First-principles data

1. Mn4SiC2As in P-6m2: DFT-LDA (remark: not the ground state; doubtful; without LO-TO splitting) top zone-centre optical mode 662 cm-1
2. C12H11Cl3CoN6 in P-1, no. 2, at 0.5 gigapascals: r2SCAN+D3(BJ) (remark: without LO-TO splitting) top zone-centre optical mode 3422 cm-1